First-principles data

Within DFT-PBE, MoSiC2 [P3m1, trigonal] (at 8 GPa) is found to have a density of states within about 0.4 eV of the Fermi energy of 0.386 states/eV per atom. Within DFT (LDA), ordered WSe0.25Te1.75 [Pm, monoclinic] (remark: doubtful: it includes the strain energy of another functional's geometry) is found to have a ΔHf of -0.15 eV/atom. Within PET-OMat-S+D3(BJ) (machine-learned potential), HgBe3S3Se [P3m1, trigonal] is found to have a bulk modulus B of 79 GPa. Ge3SiO8 [C2/m] was studied in HSE06@PBE, where its calculated E_gap equals 4.29 eV. B1 barium monotelluride was studied in DFT-r2SCAN, where its arithmetic mean of the Voigt and Reuss shear moduli equals 17.98 GPa, its Young's modulus E in the Hill approximation equals 45.13 GPa, its elastic stiffness coefficient c11 equals 72.82 GPa, its elastic stiffness coefficient c12 equals 9.59 GPa and its elastic stiffness coefficient c44 equals 12.10 GPa. Within vdW-DF2, Pt3PdGeSi3 [Pm, monoclinic] (+3% biaxial strain in the (100) plane) is found to have a volume per atom of 18.2 A^3/atom. Within SCAN, SiZrSnS6 [P3m1] (remark: doubtful: it includes the strain energy of another functional's geometry) is found to have a ΔHf of -0.48 eV/atom. Within r²SCAN+rVV10, Au4In3Sn [Pmm2, orthorhombic] (-3.6% uniaxial strain along [001]) (remark: doubtful) is found to have a strain energy per atom of 5.179 meV/atom. SnAl2 [P6222, hexagonal] was studied in RPBE, where its ΔHf equals 0.20 eV/atom. L12 Pt3Cd was studied in RPBE (remark: doubtful: it includes the strain energy of another functional's geometry), where its ΔHf equals -0.18 eV/atom. BaHgPb [C2/m, monoclinic] (+4.5% biaxial strain in the (001) plane, other dimensions held) was studied in SevenNet-0 (machine-learned potential), where its strain energy per atom equals 22.08 meV/atom and its average of the two in-plane principal stresses (tension taken as positive) equals 1.971 GPa. Within DFT-PBEsol, InB2PAs2 [P3m1] (on the lattice of GaB2PAs2) is found to have a density of states within about 0.2 eV of the Fermi energy of 0.133 states/eV per atom.